First-principles data

* cubic diamond (C): r2SCAN (remark: without LO-TO splitting) highest phonon wavenumber at q = 0 (without LO–TO splitting) 1323 1/cm [lab value: highest zone-centre phonon 1332 cm⁻¹ (diamond, single crystal, T2g, Raman)]
* AgIn₃ (space group Cmmm): PBEsol E_form 0.05 eV atom⁻¹